Ga2AsBr (Pmn21) by rev-vdW-DF2 -> harmonic average of the effective mass of holes over crystal directions 1.111 m₀, highest phonon frequency at q = 0 for the cell used in the calculation 284.6 cm⁻¹